| Formula | Symmetry | Case | Functional | Remark | Highest zone-center phonon frequency [cm⁻¹] | observed |
|---|---|---|---|---|---|---|
| Ru | - | uniaxial strain ∥ [11-20]: +1.5% | HSE06 | without LO-TO splitting | 260 | - |
| Y2CoPtB | #123 | biaxial ε_∥ = -1.5%, (110) plane | MACE-MPA-0 (machine-learned potential) | without LO-TO splitting | 760 | - |
| Lu2S2BrI | #25 | - | rVV10 | without LO-TO splitting | 315 | - |
| MnNi2Al3 | P4/mmm | - | HSE06 | doubtful; without LO-TO splitting | 344 | - |
| Li3AgCl4 | #121 | - | HSE06 | without LO-TO splitting | 364 | - |
| LaAuGa6 | #123 | at 15 GPa | PET-OMAD-S (machine-learned potential) | without LO-TO splitting | 315 | - |
| baddeleyite-type TiO2 | P21/c | - | r²SCAN | without LO-TO splitting | 795 | TiO2 (rutile, P42/mnm): highest zone-centre phonon 826 cm⁻¹ (Raman-active B2g mode) |
| Ag4CuAu3Sb4 | #121 | - | PBEsol | without LO-TO splitting | 160 | - |
| Ca4Pt2FeNiN2 | #139 | biaxial ε_∥ = +1.6%, (001) plane | MACE-MPA-0 (machine-learned potential) | without LO-TO splitting | 785 | - |
| AlZrTa | #67 | - | r²SCAN | without LO-TO splitting | 323 | - |
| α-WC | - | uniaxial strain ∥ [0001]: +2.4% | HSE12+SOC | without LO-TO splitting | 635 | - |
| Ni2B | I4/mcm | - | HSE03 | without LO-TO splitting | 459 | - |
| SnHg6S3Te4 | Cm | - | PET-MAD-S 1.6 (machine-learned potential) | without LO-TO splitting | 312 | - |
| Mn2AlPb | #107 | - | LDA | doubtful: differences from other cells or methods may come from unequal k-meshes, smearings or other settings; without LO-TO splitting | 392 | - |
| CaScCu2Ge2 | #164 | - | HSE06 | without LO-TO splitting | 247 | - |
| Ta5Rh | #123 | +2% (001) biaxial strain, out-of-plane dimension fixed | HSE06 | without LO-TO splitting | 181 | - |
| ZnMoN2 | P63/mmc | -1.5% biaxial strain in the (10-10) plane | PET-MAD-S 1.6+D3(BJ) (machine-learned potential) | without LO-TO splitting | 771 | - |
| InYSn2 | #123 | - | PET-MAD-S 1.6 (machine-learned potential) | without LO-TO splitting | 153 | - |
| B2NP | #115 | - | vdW-DF3-opt2 | without LO-TO splitting | 902 | - |
| Mn2B | #140 | at 8 GPa | HSE06 | without LO-TO splitting | 658 | - |
| Rb4Br2IClF4 | Amm2 | - | SevenNet-l3i5 (machine-learned potential) | without LO-TO splitting | 302 | - |
| In3Ga3SSe5 | #8 | biaxial ε_∥ = +0.5%, (001) plane | r2SCAN+D3(BJ) | without LO-TO splitting | 319 | - |
| AlRuGa | #47 | - | r²SCAN | without LO-TO splitting | 376 | - |
| RuNi3Al4 | #229 | - | PBEsol | without LO-TO splitting | 400 | - |